At the HSE06+D3(BJ) level, the neutral point defect Se_i in Pt5Se7Te3 (space group Cm) (45-atom simulation cell) shows a density of states within about 0.4 eV of the Fermi level of 0.209 states/eV per atom. According to optB86b-vdW, Zr substituting for Yb in YbCr2Si2 (space group I4/mmm) (1 in 5) (remark: 4f moments left out) has a density of states within about 0.4 eV of the Fermi level of 0.825 states/eV per atom, a spin polarisation near the Fermi level of 16.20 %, a net spin moment of the cell of 3.064 μB and a largest spin moment on one atom of 0.371 μB. According to optB88-vdW, Pd12In3Sn (space group P4/mmm) has a density of states within about 0.4 eV of the Fermi level of 0.712 states/eV per atom. At the r²SCAN+D3(BJ)-ATM level, the neutral point defect As_C (next to 6 Zr) in ZrNbCAs (space group P-3m1) (32-atom simulation cell) shows a density of states within about 0.4 eV of the Fermi level of 0.246 states/eV per atom. At the HSE06 hybrid DFT level, the point defect Ge_Sn in Ti3Sn (space group Pm-3m) (on 1 of 8 sublattice sites) shows a density of states within about 0.4 eV of the Fermi level of 0.895 states/eV per atom. At the HSE06 hybrid DFT level, the point defect Mg_In (next to 4 In and 8 Zr) in Zr5In3 (space group Cmmm) (x_Mg = 16.7%) shows a density of states within about 0.4 eV of the Fermi level of 0.681 states/eV per atom. According to SCAN, Ca8BiSb5 (space group I-4) has a density of states within about 0.4 eV of the Fermi level of 0.584 states/eV per atom. At the TM level, the neutral point defect V_Au in Y2AuCuSi2 (space group P-6m2) (24-atom simulation cell) shows a density of states within about 0.4 eV of the Fermi level of 0.454 states/eV per atom. At the revTPSS level, Ti13Ni2 (space group P-1) shows a density of states within about 0.4 eV of the Fermi level of 1.306 states/eV per atom. According to DFT-LDA, MnCoFe2Pd6Ni6 (space group I4mm) has a density of states within about 0.4 eV of the Fermi level of 1.080 states/eV per atom, a spin polarisation near the Fermi level of -53.99 % and a largest spin moment on one atom of 3.502 μB. At the r²SCAN+SOC level, the point defect Au_Pd (site 3 of 5) in Zr3Pd12In (space group P4/mmm) (on 1 of 24 sublattice sites) shows a density of states within about 0.4 eV of the Fermi level of 0.117 states/eV per atom. According to DFT-LDA, Ti7Al6 (space group R-3m) has a density of states within about 0.4 eV of the Fermi level of 0.876 states/eV per atom. At the DFT (PBEsol) level, the point defect Rh_Cr in AlB2-type chromium diboride (space group P6/mmm) (on 1 of 8 sublattice sites) (remark: doubtful) shows a density of states within about 0.4 eV of the Fermi level of 0.557 states/eV per atom, a spin polarisation near the Fermi level of 32.96 %, a net spin moment of the cell of 7.41 μB and a largest spin moment on one atom of 1.509 μB. At the r2SCAN meta-GGA level, CaZnIn (space group Pnma) shows a density of states within about 0.4 eV of the Fermi level of 0.383 states/eV per atom. According to r2SCAN meta-GGA, the point defect Ti_Ta (site 2 of 4) in Ta7Mo (space group P2/m) (on 1 of 28 sublattice sites) has a density of states within about 0.4 eV of the Fermi level of 1.158 states/eV per atom. At the r2SCAN meta-GGA level, Hf8Ni4AsP3 (space group Cm) shows a density of states within about 0.4 eV of the Fermi level of 0.572 states/eV per atom and an energy of mixing from Hf2NiP and Hf2NiAs in the P21/m structure of 2.425 meV/atom.